Computed values

Q: What does r2SCAN give for tetragonal CaMg12 (I4/mmm, #139)?
A: The shear modulus G is 25 GPa and the Young's modulus of elasticity is 60 GPa.

Q: What does r²SCAN+rVV10 give for tetragonal Ce2BiTe (P4/mmm, #123) (remark: the magnetic order is undecided)?
A: The magnetic moment per atom is 0.00 μB per atom.

Task: estimate the BEEF-vdW, on RPBE's structures result for the (010) surface plane of monoclinic Mn5Fe2 (C2/c, #15).
Answer: E_ads(O) from BEEF-vdW -1.29 eV

Task: estimate the r2SCAN result for tetragonal NbTe4 (P4/mcc, #124).
Answer: calculated bandgap 0.00 eV
Measurements on it find a band gap of 0 eV (metallic, no gap).

Q: What does r²SCAN+rVV10 give for tetragonal Hf2In (I4/mcm, #140)?
A: The mass per unit volume is 11.86 g/cm³, the energy above the convex hull of competing phases is 118 meV per atom, the E_coh is 5.46 eV/atom and the density of states at the Fermi energy is 0.80 per eV per atom.

Task: estimate the r²SCAN+rVV10 result for tetragonal AgInTe2 (I-42d, #122).
Answer: lowest E_f (antisite pair) 0.84 eV

Task: estimate the r2SCAN result for monoclinic In3Mo15S19 (P2_1/m, #11) (remark: the magnetic order is undecided).
Answer: maximum atomic magnetic moment μ_max 0.09 μ_B, saturation magnetic polarisation Js 0.01 T, spin polarization ratio at the Fermi energy (absolute value) 8 % and min(E_non-FM) − EFM 1 meV per magnetic atom

Q: What does RPBE give for triclinic Pd13Sn2 (P-1, #2)?
A: The Ead of H using RPBE is -0.45 eV.

Q: What does r2SCAN give for cubic PtGeTe (P2_13, #198)?
A: The magnetic moment per atom is 0.00 μB per atom.

Task: estimate the r2SCAN result for the (001) surface plane of orthorhombic Ba4SbCl5 (Immm, #71).
Answer: surface formation energy 0.23 J m-2

Q: What does r2SCAN give for Sc8As3Se5 (I4/mmm)?
A: The mass per unit volume is 4.98 g/cm³, the energy above the convex hull of competing phases is 12 meV per atom, the E_coh is 5.11 eV/atom and the density of states at the Fermi energy is 0.47 per eV per atom.

Task: estimate the r²SCAN+rVV10 result for trigonal Rb2SnAs2Se6 (P-3, #147).
Answer: magnetic moment per atom 0.00 μB per atom

Q: What does r2SCAN give for orthorhombic LaPdGa (Pnma, #62)?
A: The enthalpy of formation is -0.89 eV/atom.

Q: What does r2SCAN give for the (111) surface plane of tetragonal Zr4NiZn (I422, #97) (treated as non-magnetic)?
A: The workfunction is 3.65 eV.

Task: estimate the r2SCAN result for fcc Pr (Fm-3m) (remark: 4f moments left out).
Answer: magnetic moment per atom 0.00 μB per atom

Q: What does r2SCAN give for ZrNb3C (Pnma)?
A: The shear modulus G is 84 GPa and the Young's modulus of elasticity is 217 GPa.

Task: estimate the r2SCAN result for orthorhombic LiCo3Ga4 (Pmmm, #47).
Answer: bulk modulus K 127 GPa

Q: What does r²SCAN+rVV10 give for the (10-1) surface plane of monoclinic Ag2InGaTe2Se2 (C2, #5)?
A: The surface formation energy is 0.65 J m-2.

Q: What does r2SCAN give for monoclinic Ca7Cu16MoS16 (C2/m, #12)?
A: The mean atomic volume is 16.9 Å³/atom.

Task: estimate the r2SCAN result for orthorhombic Sr5Rh14B10 (Fmmm, #69).
Answer: bulk modulus K 183 GPa

Task: estimate the r2SCAN result for the (332) surface plane of tetragonal Mo2B.
Answer: surface formation energy 3.26 J m-2

Q: What does r²SCAN+D4 give for rhombohedral Ho2SeI2 (R-3m, #166) (remark: 4f moments left out)?
A: The magnetic moment per atom is 0.00 μB per atom.

Task: estimate the r2SCAN result for orthorhombic Ti3Co5 (Cmmm, #65) (treated as non-magnetic).
Answer: enthalpy of formation -0.19 eV/atom

Task: estimate the r2SCAN result for the (20-21) surface plane of hexagonal Rh3Sb2 (P-6m2, #187).
Answer: surface formation energy 1.23 J m-2